compound  symmetry  case  functional  mean atomic volume [Å3/atom]
SSeW  R3m  +0.5% (0001) biaxial strain  rev-vdW-DF2  19
cesium rubidium bismuth fluoride (CsRb2BiF6)  R3  -1% (0001) biaxial strain  r²SCAN+SOC  23